Computed values

Task: estimate the r²SCAN+D3(BJ) result for Li2LaInTe4 (P2/m, monoclinic).
Answer: hole mass (harmonic mean over directions) 0.503 m_e

Task: estimate the PBEsol result for In4Al3P6Sb (Cm, monoclinic).
Answer: hole mass (harmonic mean over directions) 0.219 m_e, shear modulus (Hill average) 34.95 GPa, Young's modulus (Hill average) 89.85 GPa, Poisson's ratio (Hill average) 0.285 and Vickers hardness (empirical estimate) 5.278 GPa

Task: estimate the LDA result for Li2SnGeBr6 (R3, rhombohedral).
Answer: hole mass (harmonic mean over directions) 0.927 m_e

Q: What does PBEsol give for Ag4Zn2Si2Se3S5 (P1, triclinic) (remark: doubtful)?
A: The hole mass (harmonic mean over directions) is 0.655 m_e.